{"compound": "GeSi2", "space_group": "P3m1", "system": "-2% uniaxial strain along [0001]", "method": "Tersoff (force field)", "lowest optical phonon at the zone centre (negative if imaginary) [cm⁻¹]": 103.2}